Calculated properties

| formula | symmetry | system | functional | remark | result |
|---|---|---|---|---|---|
| monoclinic HfO2 | - | Nb–Sr defect pair (NbHf–SrHf), charge -2, spin 1/2, about C1 symmetry, nucleus: O with 1 Hf at 1.98 Å, 1 Nb at 1.99 Å and 1 Sr at 2.43 Å, 1.99 Å from the atom with the most spin | r2SCAN on HSE06 geometries | in a test radical the isotropic part was over 25% off the all-electron value | ¹⁷O isotropic hyperfine coupling constant -0.46 MHz; ¹⁷O anisotropic hfi parameter (A∥ − a)/2 -4.82 MHz |
| monoclinic ZrO2 | P21/c, No. 14 | Ta–O defect pair (Ta_Zr–O_i), charge 0, spin 1/2, about C1 symmetry, nucleus: O with 3 Zr at 2.04 to 2.18 Å, 2.56 Å from the atom with the most spin | HSE06 | this charge is never the stable one | ¹⁷O isotropic hyperfine coupling constant -7.22 MHz; ¹⁷O anisotropic hfi parameter (A∥ − a)/2 -5.08 MHz; ¹⁷O quadrupole coupling constant -0.88 MHz; η_EFG 0.86; Voronoi spin population of the atom 0.028 electrons; atomic s spin population ρs (PAW sphere) 0.001 electrons |
| alpha-Al2O3 | - | Ru at an interstitial site (Ru_i), charge +1, spin 1/2, about Ci symmetry, nucleus: O with 4 Al at 1.85 to 1.99 Å, 4.69 Å from the atom with the most spin, mean of 2 alike | PBEsol on HSE06 geometries | - | ¹⁷O isotropic hyperfine coupling constant -6.80 MHz; ¹⁷O anisotropic hfi parameter (A∥ − a)/2 -0.71 MHz; ¹⁷O quadrupole coupling constant 2.14 MHz; Voronoi spin population of the atom 0.005 electrons |
| HfZrO4 | Pc, No. 7 | Y atom occupying a Hf lattice site (YHf), polar orthorhombic phase, Hf and Zr in alternate (001) planes, charge 0, spin 1/2, about C1 symmetry, nucleus: O with 2 Hf at 2.13 to 2.21 Å, 1 Zr at 2.29 Å and 1 O at 2.36 Å, with the most spin | DD-PBE0 on HSE06 geometries | a lower, rearranged state exists; the defect's images may have set the spin's place | ¹⁷O isotropic hyperfine coupling constant -47.9 MHz; ¹⁷O anisotropic hfi parameter (A∥ − a)/2 -93.7 MHz; ¹⁷O quadrupole coupling constant -9.45 MHz; Voronoi spin population of the atom 0.596 electrons |
| beta-Ga2O3 | C2/m | In on Ga's site next to Li on Ga's site, charge -1, spin 1/2, on the Ga site with 4 O at a mean 1.84 Å and the Ga site with 6 O at a mean 2.00 Å, about C1 symmetry, nucleus: O with 3 Ga at 1.85 to 1.95 Å, 2.76 Å from the atom with the most spin | HSE06 | - | ¹⁷O isotropic hyperfine coupling constant -2.96 MHz; ¹⁷O anisotropic hfi parameter (A∥ − a)/2 -3.67 MHz; ¹⁷O quadrupole coupling constant 7.08 MHz; η_EFG 0.09; Voronoi spin population of the atom 0.018 electrons; atomic s spin population ρs (PAW sphere) 0.001 electrons |